Calculated properties

Ga2PdY (space group Cmcm)
functional: r2SCAN meta-GGA
highest phonon frequency ω_max: 237 cm-1
mean vibrational frequency: 140 cm-1
Debye temperature from the first moment of the phonon density of states: 268 K
largest gap in the vibrational density of states (VDOS): 8 cm-1
vibrational energy at 0 K: 26.0 meV per atom
heat capacity per unit mass at constant volume and 298 K: 0.286 J g⁻¹ K⁻¹

YSi3 (space group I4/mmm)
functional: r2SCAN meta-GGA
highest phonon frequency ω_max: 404 cm-1
mean vibrational frequency: 219 cm-1
Debye temperature from the first moment of the phonon density of states: 420 K
largest gap in the vibrational density of states (VDOS): 33 cm-1
vibrational energy at 0 K: 40.8 meV per atom
heat capacity per unit mass at constant volume and 298 K: 0.519 J g⁻¹ K⁻¹

SnZnCu2Te2Se2 (space group C2)
functional: r2SCAN+rVV10
remark: may be too low, without LO-TO splitting
highest phonon frequency ω_max: 230 cm-1

ordered ZnSe0.2S0.8 (space group P3m1)
functional: r2SCAN meta-GGA
highest phonon frequency ω_max: 340 cm-1
highest LO phonon frequency at Γ: 340 cm-1
mean vibrational frequency: 200 cm-1
Debye temperature from the first moment of the phonon density of states: 383 K
largest gap in the vibrational density of states (VDOS): 21 cm-1
vibrational energy at 0 K: 37.1 meV per atom

ordered InSb0.5P0.5 (space group I-42d)
functional: r2SCAN+rVV10
highest phonon frequency ω_max: 327 cm-1
highest LO phonon frequency at Γ: 327 cm-1
mean vibrational frequency: 160 cm-1
Debye temperature from the first moment of the phonon density of states: 308 K
largest gap in the vibrational density of states (VDOS): 102 cm-1
vibrational energy at 0 K: 29.8 meV per atom

Na4WO5 (space group P-1)
functional: r2SCAN meta-GGA
highest phonon frequency ω_max: 799 cm-1
highest LO phonon frequency at Γ: 795 cm-1
mean vibrational frequency: 328 cm-1
Debye temperature from the first moment of the phonon density of states: 629 K
largest gap in the vibrational density of states (VDOS): 16 cm-1
vibrational energy at 0 K: 61.0 meV per atom

CoS2O6F2 (space group P-3)
functional: r2SCAN+U+rVV10
highest phonon frequency ω_max: 1345 cm-1
highest LO phonon frequency at Γ: 1345 cm-1
mean vibrational frequency: 499 cm-1
Debye temperature from the first moment of the phonon density of states: 957 K
largest gap in the vibrational density of states (VDOS): 219 cm-1
vibrational energy at 0 K: 92.8 meV per atom

ScCoCsSe3 (space group Cmcm)
functional: r2SCAN+rVV10
highest phonon frequency ω_max: 283 cm-1
highest LO phonon frequency at Γ: 282 cm-1
mean vibrational frequency: 141 cm-1
Debye temperature from the first moment of the phonon density of states: 271 K
largest gap in the vibrational density of states (VDOS): 0 cm-1
vibrational energy at 0 K: 26.3 meV per atom

SnAg2SrSe2S2 (space group C2)
functional: r2SCAN+rVV10
highest phonon frequency ω_max: 363 cm-1
highest LO phonon frequency at Γ: 363 cm-1
mean vibrational frequency: 136 cm-1
Debye temperature from the first moment of the phonon density of states: 260 K
largest gap in the vibrational density of states (VDOS): 68 cm-1
vibrational energy at 0 K: 25.2 meV per atom

IrBaSbO6 (space group P312)
functional: r2SCAN meta-GGA
highest phonon frequency ω_max: 684 cm-1
mean vibrational frequency: 350 cm-1
Debye temperature from the first moment of the phonon density of states: 671 K
largest gap in the vibrational density of states (VDOS): 90 cm-1
vibrational energy at 0 K: 65.1 meV per atom
heat capacity per unit mass at constant volume and 298 K: 0.313 J g⁻¹ K⁻¹

NiAs-type titanium monosulfide
functional: r2SCAN meta-GGA
highest phonon frequency ω_max: 381 cm-1
mean vibrational frequency: 259 cm-1
Debye temperature from the first moment of the phonon density of states: 498 K
largest gap in the vibrational density of states (VDOS): 0 cm-1
vibrational energy at 0 K: 48.3 meV per atom
heat capacity per unit mass at constant volume and 298 K: 0.544 J g⁻¹ K⁻¹

BiAgK2 (space group Cmcm)
functional: r2SCAN+rVV10
highest phonon frequency ω_max: 175 cm-1
highest LO phonon frequency at Γ: 175 cm-1
mean vibrational frequency: 85 cm-1
Debye temperature from the first moment of the phonon density of states: 164 K
largest gap in the vibrational density of states (VDOS): 0 cm-1
vibrational energy at 0 K: 15.9 meV per atom

Mn2Ge (space group P63/mmc)
functional: r2SCAN meta-GGA
highest phonon frequency ω_max: 282 cm-1
mean vibrational frequency: 166 cm-1
Debye temperature from the first moment of the phonon density of states: 318 K
largest gap in the vibrational density of states (VDOS): 0 cm-1
vibrational energy at 0 K: 30.8 meV per atom
heat capacity per unit mass at constant volume and 298 K: 0.386 J g⁻¹ K⁻¹

Ta4N5 (space group I4/m)
functional: r2SCAN meta-GGA
highest phonon frequency ω_max: 718 cm-1
mean vibrational frequency: 369 cm-1
Debye temperature from the first moment of the phonon density of states: 708 K
largest gap in the vibrational density of states (VDOS): 130 cm-1
vibrational energy at 0 K: 68.7 meV per atom
heat capacity per unit mass at constant volume and 298 K: 0.210 J g⁻¹ K⁻¹

Ba5B4O10F2 (space group C2/c)
functional: r2SCAN meta-GGA
highest phonon frequency ω_max: 1430 cm-1
highest LO phonon frequency at Γ: 1430 cm-1
mean vibrational frequency: 429 cm-1
Debye temperature from the first moment of the phonon density of states: 824 K
largest gap in the vibrational density of states (VDOS): 130 cm-1
vibrational energy at 0 K: 79.9 meV per atom

CrCuBaSe3 (space group P21/m)
functional: r2SCAN meta-GGA
remark: may be too low, without LO-TO splitting
highest phonon frequency ω_max: 261 cm-1

Hf6ON (space group R-3)
functional: r2SCAN meta-GGA
highest phonon frequency ω_max: 548 cm-1
mean vibrational frequency: 212 cm-1
Debye temperature from the first moment of the phonon density of states: 407 K
largest gap in the vibrational density of states (VDOS): 200 cm-1
vibrational energy at 0 K: 39.5 meV per atom
heat capacity per unit mass at constant volume and 298 K: 0.162 J g⁻¹ K⁻¹

NiBaS2 (space group P4/nmm)
functional: r2SCAN meta-GGA
remark: has imaginary modes; may be too low, without LO-TO splitting
highest phonon frequency ω_max: 313 cm-1

PdBaNaH3 (space group P63/mmc)
functional: r2SCAN meta-GGA
highest phonon frequency ω_max: 1564 cm-1
mean vibrational frequency: 439 cm-1
Debye temperature from the first moment of the phonon density of states: 843 K
largest gap in the vibrational density of states (VDOS): 718 cm-1
vibrational energy at 0 K: 81.7 meV per atom
heat capacity per unit mass at constant volume and 298 K: 0.404 J g⁻¹ K⁻¹

bodieite (Bi2SO10Te2)
functional: r2SCAN meta-GGA
highest phonon frequency ω_max: 1152 cm-1
highest LO phonon frequency at Γ: 1152 cm-1
mean vibrational frequency: 370 cm-1
Debye temperature from the first moment of the phonon density of states: 711 K
largest gap in the vibrational density of states (VDOS): 201 cm-1
vibrational energy at 0 K: 68.9 meV per atom

In2SbAs (space group P-4m2)
functional: r2SCAN+rVV10
remark: may be too low, without LO-TO splitting
highest phonon frequency ω_max: 212 cm-1

FePO4·H2O (space group C2/c)
functional: r2SCAN+U
highest phonon frequency ω_max: 2978 cm-1
highest LO phonon frequency at Γ: 2974 cm-1
mean vibrational frequency: 741 cm-1
Debye temperature from the first moment of the phonon density of states: 1421 K
largest gap in the vibrational density of states (VDOS): 1256 cm-1
vibrational energy at 0 K: 137.8 meV per atom

ErAsSe (space group Pnma)
functional: r2SCAN meta-GGA
remark: may be too low, without LO-TO splitting
highest phonon frequency ω_max: 230 cm-1

ScInAs2O8 (space group I-4m2)
functional: r2SCAN meta-GGA
highest phonon frequency ω_max: 954 cm-1
highest LO phonon frequency at Γ: 938 cm-1
mean vibrational frequency: 402 cm-1
Debye temperature from the first moment of the phonon density of states: 771 K
largest gap in the vibrational density of states (VDOS): 244 cm-1
vibrational energy at 0 K: 74.8 meV per atom